## a-SiO2 with OH coverage of 4.1 nm⁻², C atom (in C7H6O; bonded to 3 C) of reacted benzaldehyde (inserted into a surface Si-O bond), areal coverage of 0.69 per square nanometer
HSE06 ΔSCF on r2SCAN+rVV10 geometries results
remark: not checked against measurements; one small patch, and a learned potential made the glass; the surface is metastable, as it has a lower form; other products may be lower
core-level C 1s binding-energy shift (relative to C bonded to 3 C in gaseous benzaldehyde): -0.51 eV

## gas-phase reaction As(NH2)3 → As(NH2)2 + NH2
ωB97M-V//PBE0-D3(BJ) results
remark: not checked against measurements
bond dissociation enthalpy (BDE) at 298 K: 295.2 kJ/mol
Gibbs energy change on reaction at 298 K and 1 bar: 245 kJ/mol
Gibbs energy change on reaction at 500 K and 1 bar: 210 kJ/mol
Gibbs energy change on reaction at 700 K and 1 bar: 177 kJ/mol

## bare Cu(111) surface, reaction [C4H6O2]H* + RuO4 → [C4H6O2]ORuO2(OH)* at a full inhibitor layer of butanoic acid (bound by nPrCOOH → C4H7O2* + ½ H2; 6.1 per nm²), 1.48 nm² surface unit cell, gas-phase pressure of 10 Pa
transition-state theory on optB88-vdW//r2SCAN+rVV10 results
remark: not checked against measurements; an unconfirmed saddle; the adsorbed precursor is ionized, so this holds only at about one per cell; with estimated vibrations
log10 of the net rate per site in s⁻¹ at 150 °C, ignoring competing reactions: -6.6
log10 of the net rate per site in s⁻¹ at 250 °C, ignoring competing reactions: -5.4
log10 of the net rate per site in s⁻¹ at 350 °C, ignoring competing reactions: -4.5

## hydrolysis of the Si–O bond in the SiO2 cluster model Si(OSiH3)(OH)F-OSiH3 by H2O in aqueous solution, extra explicit H2O: 3, medium: pure water, mechanism: associative
PBE0-D3(BJ)/SMD//B3LYP-D4 results
remark: this method missed its lab check
effective activation Gibbs energy at 25 °C (maximum rise above the lowest preceding minimum, reactants included): 55.7 kJ/mol
log10(k_Eyring/s⁻¹) per bond at 25 °C in pure water: 3.0

## InMe3 adsorbed on Ge(100)-(2×1), with one H on each dimer atom, undissociated, 0.78 molecules/nm²
r2SCAN+rVV10 results
remark: at best metastable, as a reacted form is lower in r2SCAN+rVV10
shortest In(adsorbate)-H(surface) bond length: 2.21 angstrom

## CH3 adsorbed on Si-terminated ZrSi2(021) (axes c < a < b)
RPBE//rev-vdW-DF2 results
remark: the same calculation in rev-vdW-DF2 missed its lab check on binding energies
harmonic free energy of adsorption at 10 Pa and 200 °C: -1.03 eV
harmonic free energy of adsorption at 10 Pa and 300 °C: -0.79 eV
harmonic free energy of adsorption at 10 Pa and 400 °C: -0.55 eV

## one Al atom adsorbed on Si(111) with each topmost Si atom capped by a single Cl
transition-state theory on PBEsol with r2SCAN+rVV10's prefactor results
remark: the same calculation in r2SCAN+rVV10 missed its lab check on barriers
single-path hopping rate in the most favorable direction at 25 °C: 2.1e+09 s⁻¹
single-path hopping rate in the most favorable direction at 100 °C: 8.7e+09 s⁻¹
single-path hopping rate in the most favorable direction at 250 °C: 4.5e+10 s⁻¹
single-path hopping rate in the most favorable direction at 400 °C: 1.1e+11 s⁻¹

## Co-rich antiphase boundary on (1 1 1) with displacement vector 1/2[1 0 0] in fluorite CoSi2
LAK + Landauer transport results
remark: the same calculation in r2SCAN missed its lab check on pure metals' clean boundaries
resistance-area product: 1.51 fΩ m²
electron reflection coefficient R (mean): 55.4 %
area-normalized Landauer conductance: 0.3674 ×10¹⁵ S/m²

## the gas-phase addition WOF4 + SiH2Cl2 → W(SiH2ClO)ClF4
PW6B95-D3(BJ)//ωB97X-D3(BJ) results
remark: not checked against measurements
activation enthalpy ΔH‡ at 298 K for the singlet pathway from isolated reactants: 68.4 kJ/mol

## Al2O3 (amorphous, 7.2 surface F per nm²), surface Al atom (bonded to 3 O and F, and to C of the adsorbate; 1.4 Å below the adsorbate-free surface's top heavy atom) beside reacted GaMe3 (split into C2H6Ga (on F) and CH3 (on Al)), areal coverage of 0.90 per square nanometer
HSE06 ΔSCF on r2SCAN+rVV10 geometries results
remark: its lab check passed, but had no case like this; one small patch, and a learned potential made the glass; the surface is metastable, as it has a lower form; its calibration, in a metal, may not carry over; other products may be lower
Al 2p3/2 binding energy (referenced to the vacuum level of the adsorbate-free surface, calibrated to one measured line): 81.00 eV

## LiPd2Sn in Fm-3m
PBEsol results
remark: not checked against measurements; the lattice has imaginary phonons at 295 K in one or more functionals
total Fermi surface area, summed over both spins: 37.4 Å⁻²
mean Fermi velocity v_F: 9.27 ×10⁵ m/s
N(E_F): 0.392 states/(eV atom)

## Sb-doped Si3Ge (P-4m2, 2.08% of Si sites substituted, 7.5×10²⁰ cm⁻³), ordered alloy, periodic array of neutral dopants, site beside 2 Si and 2 Ge, at the undoped r2SCAN lattice, site symmetry mm2, no spin-orbit coupling
LAK on r2SCAN geometries results
remark: the same calculation in HSE06 missed its lab check; another form is close in energy, and other methods may prefer it
theoretical change in E_g with doping (host-like valence edge to host-like conduction edge): -0.015 eV

## wurtzite Al0.67Sc0.33N alloyed with Lu at 2.08% of the cation sites, no applied stress, one SQS realization with cell contents Al31Sc16LuN48, uniformly poled (one domain)
r2SCAN results
remark: not checked against measurements
stress-form piezoelectric constant (e33): 2.45 C/m2
stress-form piezoelectric constant (e31): -0.70 C/m2
stress-form piezoelectric constant (e15): -0.23 C/m2
e31,f: -2.26 C/m2

## adsorbed HCOO on Co(0001)
rev-vdW-DF2 results
shortest adsorbate-to-substrate O–Co bond distance: 1.97 angstrom
O–C bond distance in the adsorbate: 1.27 angstrom
C–H bond distance in the adsorbate: 1.11 angstrom

## gas-phase dissociative ionization e⁻ + SiF(OEt) → SiF⁺ + OEt + 2 e⁻
ωB97M-V//ωB97X-D3(BJ) results
remark: not checked against measurements; a structure keeps a stray imaginary mode
thermodynamic energy threshold E_thr at 0 K: 12.13 eV

## gas-phase dissociative ionization e⁻ + BMe(NH2)2 → BMe(NH2)⁺ + NH2 + 2 e⁻
r2SCAN-D4//ωB97X-D3(BJ) results
remark: not checked against measurements
thermodynamic energy threshold E_thr at 0 K: 11.33 eV

## gas-phase reaction HfCpCl3 + Si(OH)(CH3)(OSiH3)2 → Hf(OSi(CH3)(OSiH3)2)CpCl2 + HCl, second reactant: a molecular model of a silanol beside a methyl; surface modeled: a low-k organosilicate
transition-state theory with Eckart tunneling on PBE0-D3(BJ)//ωB97X-D3(BJ) results
remark: not checked against measurements; overstated, as the saddle lies below the reactants
log10 of the high-pressure-limit rate constant (cm³ molecule⁻¹ s⁻¹) at 100 °C: -17.0
log10 of the high-pressure-limit rate constant (cm³ molecule⁻¹ s⁻¹) at 200 °C: -17.2
log10 of the high-pressure-limit rate constant (cm³ molecule⁻¹ s⁻¹) at 300 °C: -17.3
log10 of the high-pressure-limit rate constant (cm³ molecule⁻¹ s⁻¹) at 400 °C: -17.3

## bare NiSi (010) substrate (Pnma axes, b < a, c), Cl atom (bonded to Mo, and to Si of the surface; one of 2 alike) of intact adsorbed MoOCl4, areal coverage of 0.89 per square nanometer
r2SCAN+rVV10 results
remark: the thin slab distorts; the surface is metastable, as it has a lower form; at best metastable, as a reacted form is lower
Cl-Mo bond distance: 2.65 angstrom
Cl(adsorbate)-Si(surface) bond distance: 2.19 angstrom
height h above the top non-H atom of the adsorbate-free slab: 2.1 angstrom

## pristine RuAl(110), F atom (bonded to C, and to Ru of the surface) of intact adsorbed CF3, areal coverage of 1.00 per square nanometer
r2SCAN ΔSCF on r2SCAN+rVV10 geometries results
remark: its lab check passed, but had no case like this; at best metastable, as a reacted form is lower
fluorine 1s electron binding energy below the Fermi level after calibration against a single experimental peak: 685.46 eV

## gas-phase reaction GeCl2(SMe2) → GeCl2 + Me2S
a collision-limit estimate on CCSD(T)//PBE0-D3(BJ) results
remark: not checked against measurements
upper-bound log10 k(p→∞) at 200 °C, with k in s⁻¹: 9.6
upper-bound log10 k(p→∞) at 300 °C, with k in s⁻¹: 11.1
upper-bound log10 k(p→∞) at 400 °C, with k in s⁻¹: 12.0

## the reaction CH3N(CH3)CH2C(CH3)O* → CH3CCH2N(CH3)CH3* + O* on Al/Ni-terminated NiAl(110)
rev-vdW-DF2 results
breaking C-O bond distance at the TS: 2.21 angstrom
magnitude of the imaginary vibrational wavenumber at the saddle point, slab kept rigid: 243 cm⁻¹
q_ads(TS), net Bader charge: -1.64 e
zero-point energy correction to the forward activation energy: -0.07 eV

## 7-layer stack of H-MoTe2 in AbA BcB CaC AbA BcB CaC AbA stacking, site letters run upward through the stack, cations lowercase and anions uppercase
HSE06 on r2SCAN+rVV10 geometries results
remark: not checked against measurements
projected weight of the highest-energy valence band state on layer 6 from the bottom: 1 %
projected weight of the highest-energy valence band state on layer 7 from the bottom: 99 %
conduction-band minimum (CBM) located 0.60 of the way from Γ to K, measured from the upper-surface vacuum level: -4.036 eV
layer 1 contribution to the CBM (layers counted from the bottom): 27 %
layer 2 contribution to the CBM (layers counted from the bottom): 40 %
layer 3 contribution to the CBM (layers counted from the bottom): 23 %

## TiCl4 on an otherwise clean Ti(0001) surface, coverage 0.84 per nm², reacted: split into TiCl3 (on Ti) and Cl (on Ti), 1 Ti-Cl bond opened
vdW-DF2 results
remark: the same calculation in r2SCAN+rVV10 missed its lab check; other products may be lower
reactive adsorption energy relative to the gas-phase molecule (negative = exothermic): -4.37 eV

## Cl on O's site in amorphous In-Ga-Zn oxide (In:Ga:Zn = 1:1:2), at an O site originally bonded to Ga at 1.90 Å, Zn at 2.08 Å, In at 2.09 Å, Zn at 2.25 Å
HSE06 (relaxed in HSE06) results
remark: a learned potential made the glass; not checked against measurements; one site in one model
energy of the oxygen vacancy filling reaction with half a molecule of Cl2 (defect charge 0 unfilled and +1 filled, Fermi level at the conduction band minimum, negative if favoured): -1.36 eV
energy of the oxygen vacancy filling reaction with half a molecule of Cl2 (defect charge +2 unfilled and +1 filled, Fermi level at the conduction band minimum, negative if favoured): -1.62 eV